Within DFT (PBE), La3Sn4 in Cmcm (-1.5% uniaxial strain along [010]) is found to have a largest La–ligand distance in the first coordination shell of 3.550 Å and an average transverse strain of 0.439 %. Within DFT (PBEsol), monoclinic LaY<sub>3</sub>O<sub>6</sub> in Cm (uniaxially strained by +0.8% along [001]) is found to have a largest La–ligand distance in the first coordination shell of 2.779 Å and an average transverse strain of -0.331 %. orthorhombic lanthanum tantalate was studied in DFT (PBE), where its largest La–ligand distance in the first coordination shell equals 3.039 Å. Within DFT (PBE), orthorhombic La<sub>2</sub>TiO<sub>5</sub> in Pnma (uniaxially strained by -3% along [100]) is found to have a largest La–ligand distance in the first coordination shell of 2.583 Å and an average transverse strain of 0.997 %. LaCuSTe in P21/c (+0.75% biaxial strain in the (010) plane) was studied in r2SCAN meta-GGA, where its largest La–ligand distance in the first coordination shell equals 3.669 Å and its lattice strain perpendicular to the (010) planes equals -0.496 %. Within DFT (PBE), orthorhombic La<sub>3</sub>NbO<sub>7</sub> in Cmcm (uniaxially strained by -4.5% along [100]) is found to have a largest La–ligand distance in the first coordination shell of 2.724 Å and an average transverse strain of 1.781 %. Within DFT (PBEsol), orthorhombic LaNiGa<sub>2</sub> in Cmmm (at 12 gigapascals) is found to have a largest La–ligand distance in the first coordination shell of 3.218 Å and a volume change of -9.817 %. Within DFT (PBEsol), LaScTa2O8 in Cm (+1% biaxial strain in the (001) plane) is found to have a largest La–ligand distance in the first coordination shell of 2.668 Å and a lattice strain perpendicular to the (001) planes of -0.569 %. Within DFT (PBEsol), MgLa2TiO6 in P21/c (+0.8% uniaxial strain along [100]) is found to have a largest La–ligand distance in the first coordination shell of 2.785 Å and an average transverse strain of -0.258 %. orthorhombic LaSO in Cmce was studied in DFT (PBEsol), where its largest La–ligand distance in the first coordination shell equals 2.402 Å. orthorhombic LaYCuO<sub>4</sub> in Aem2 was studied in DFT (PBE), where its largest La–ligand distance in the first coordination shell equals 2.896 Å. Within r2SCAN meta-GGA, orthorhombic SrLaCuO<sub>4</sub> in Cmmm is found to have a largest La–ligand distance in the first coordination shell of 2.747 Å. Within DFT (PBEsol), triclinic LaBN<sub>2</sub> in P-1 (-1.5% (010) biaxial strain) is found to have a largest La–ligand distance in the first coordination shell of 3.019 Å and a lattice strain perpendicular to the (010) planes of 1.389 %. Within DFT (PBE), orthorhombic La<sub>2</sub>YAl<sub>3</sub>O<sub>9</sub> in Cmmm (+2.4% (001) biaxial strain) is found to have a largest La–ligand distance in the first coordination shell of 2.810 Å and a lattice strain perpendicular to the (001) planes of -1.648 %. Within DFT (PBE), orthorhombic lanthanum fluoride in Pnma (uniaxially strained by +0.5% along [100]) is found to have a largest La–ligand distance in the first coordination shell of 2.549 Å and an average transverse strain of -0.212 %. monoclinic Ba<sub>2</sub>LaNbO<sub>6</sub> in C2/m (+0.75% (010) biaxial strain) was studied in r2SCAN meta-GGA, where its largest La–ligand distance in the first coordination shell equals 2.411 Å and its lattice strain perpendicular to the (010) planes equals -0.651 %. orthorhombic KLaTi<sub>2</sub>O<sub>6</sub> in Amm2 (-0.5% (001) biaxial strain) was studied in DFT (PBEsol), where its largest La–ligand distance in the first coordination shell equals 2.787 Å and its lattice strain perpendicular to the (001) planes equals 0.349 %. orthorhombic Ba<sub>2</sub>LaTaO<sub>6</sub> in Pmm2 (at 4 gigapascals) was studied in DFT (PBEsol), where its largest La–ligand distance in the first coordination shell equals 2.391 Å and its volume change equals -6.271 %. Within DFT (PBEsol), orthorhombic lanthanum aluminate in Imma (uniaxially strained by -1% along [001]) is found to have a largest La–ligand distance in the first coordination shell of 2.863 Å and an average transverse strain of 0.227 %. orthorhombic LaAg<sub>2</sub> in Imma (+1% (010) biaxial strain) was studied in DFT (PBEsol), where its largest La–ligand distance in the first coordination shell equals 3.570 Å and its lattice strain perpendicular to the (010) planes equals -1.568 %. orthorhombic LaTiSi<sub>2</sub> in Pmn2<sub>1</sub> (-0.5% (001) biaxial strain) was studied in DFT (PBE), where its largest La–ligand distance in the first coordination shell equals 3.166 Å and its lattice strain perpendicular to the (001) planes equals 0.299 %. Within DFT (PBEsol), monoclinic LaTa<sub>3</sub>O<sub>9</sub> in C2/m (uniaxially strained by -0.8% along [001]) is found to have a largest La–ligand distance in the first coordination shell of 2.790 Å and an average transverse strain of 0.299 %. orthorhombic La<sub>4</sub>Mn<sub>3</sub>FeSi<sub>4</sub> in Pmm2 (-3% (001) biaxial strain) was studied in DFT (PBEsol), where its largest La–ligand distance in the first coordination shell equals 3.479 Å and its lattice strain perpendicular to the (001) planes equals 4.729 %. monoclinic LaCN<sub>2</sub>Cl in P2<sub>1</sub>/m (+3% (001) biaxial strain) was studied in DFT (PBEsol), where its largest La–ligand distance in the first coordination shell equals 2.679 Å and its lattice strain perpendicular to the (001) planes equals -2.314 %.